formula; system; functional; remark; result
amorphous In-Ga oxide (In:Ga = 2:1); "H atom (of a hydroxyl; nearest O at 1.025 and 1.54 Å; its O has In at 2.08 Å (which has 4 O), In at 2.14 Å (6 O)) at an O vacancy holding two H (charge +2; as one H on metal and a hydroxyl; the missing O was bonded to 3 In and 1 Ga; nearest metals In at 2.1 Å, Ga at 2.1 Å, In at 2.4 Å, In at 2.6 Å and In at 3.3 Å)"; HSE06 on r2SCAN geometries; "such values missed their lab check, which had only other elements; a learned potential made the glass"; "²H NMR quadrupolar coupling parameter C_Q 0.142 MHz; asymmetry parameter η of the electric field gradient tensor 0.16"
gas-phase reaction Ru(dmpd)2 → Ru(CH3C(CH2)CHC(CH2)CH2)(dmpd) + H; dmpd: 2,4-dimethylpentadienyl; ωB97M-V//PBE0-D3(BJ); not checked against measurements; reaction enthalpy at 298 K 391.5 kJ mol⁻¹
reaction CH2NH* → CHNH* + H* on Si-terminated ZrSi2(021) (axes c < a < b); -; r2SCAN+rVV10//rev-vdW-DF2; the same calculation in rev-vdW-DF2 missed its lab check; "barrier height from the adsorbed reactant to the transition state 1.03 eV; Ea,app (from the gas-phase reactant) -1.12 eV"
gas-phase reaction GeH3(NCO) → GeH3 + NCO; -; CCSD(T)//PBE0-D3(BJ); not checked against measurements; bond dissociation enthalpy, ΔH_298 406.1 kJ mol⁻¹